Computed values

In the lab, NaBO2 (R-3c) shows a formation enthalpy of -977 kJ/mol (298 K). Within B3LYP, sodium metaborate (NaBO2) in R-3c, No. 167 is found to have a ΔEf of -2.49 eV/atom.